Calculated properties

Formula, Symmetry, Method, Result
La2Pd4CuAl3, P-4m2, r²SCAN, unscreened plasma energy of free electrons 4.53 eV; least unscreened plasma energy over polarisations 3.14 eV; lowest plasmon 11.86 eV; plasmonic quality −ε1/ε2 at 633 nm 0.64; sunlight absorbed by an opaque piece 34 %; daylight through a 10 nm film 36 %
tetragonal YTiMnGe₂, "I4̄m2, #119", r²SCAN, mean Bader basin volume (Y) 16.1 Å³; mean Bader basin volume (Ti) 11.8 Å³; mean Bader basin volume (Mn) 15.9 Å³; mean Bader basin volume (Ge) 24.4 Å³